Computed values

cesium silver gold iodide Cs6AgAu3I2 (space group C2, #5) / DFT-r2SCAN / excess enthalpy over a mechanical mixture of C2/c Cs3Au2I and C2/c Cs3Ag2I: 0.531 meV atom⁻¹